{"formula": "Li4Sr3Si2N6", "sg": "C2/m", "case": "neutral Li self-interstitial, 45-atom cell, from the pure elements", "xc": "PBEsol+D3(BJ)", "remark": "doubtful: it includes the strain energy of another functional's geometry", "E_f [eV]": 1.7}
{"formula": "Sc-Pd-Ga compound Sc4PdGa3", "sg": "Pmm2", "case": "neutral vacant Ga site (site 1 of 3), 32-atom cell, from the pure elements", "xc": "GGA-PBEsol", "E_f [eV]": 2.1}
{"formula": "Pb5SnS5Te", "sg": "Cm", "case": "neutral Pb self-interstitial, 36-atom cell, from the pure elements", "xc": "rev-vdW-DF2", "remark": "doubtful: it includes the strain energy of another functional's geometry", "E_f [eV]": 1.5}
{"formula": "Y-Ir-Zn compound Y8IrZn2", "sg": "P-1", "case": "neutral Y-on-Zn antisite defect, 33-atom cell, from the pure elements", "xc": "HSE", "remark": "doubtful: it includes the strain energy of another functional's geometry", "E_f [eV]": 2.1}